Computed values

At the r²SCAN level, SrTiH4 (R-3m) (under 6 GPa) shows a lowest optical phonon at the zone centre (negative if imaginary) of 135.9 cm⁻¹.

At the PET-OMat-S (machine-learned potential) level, PdCu5P (P4/mmm) (remark: without LO-TO splitting) shows a highest zone-center phonon of 304 cm-1.

According to GGA-PBEsol, Cu7Cd (Fm-3m) has a Poisson's ratio (Hill average) of 0.375, a longitudinal speed of sound in a polycrystal of 4.642 km/s, a transverse speed of sound in a polycrystal of 2.075 km/s and an elastic Debye temperature of 300.8 K.

At the OFR2 level, Cr2Co (Fd-3m) shows a density of states within about 0.2 eV of the Fermi level of 0.963 states/eV per atom.